[B3LYP-D4/C-PCM with no outer waters] [Ni(HO2)(H2O)5]2+ in water, octahedral, quartet, ligand bound by 1 O, protonated at O; ligand, in any protonation state: peroxide (remark: a ligand is largely a radical, so the oxidation state is only formal): max. harmonic vib. freq. = 3818 1/cm
[B3LYP-D4/C-PCM with no outer waters] [La(C2H3O2)(OH)(H2O)7]⁺ dissolved in water, capped square antiprismatic, singlet, ligand bound by 1 carboxyl O; ligand, in any protonation state: acetate: max. harmonic vib. freq. = 3839 1/cm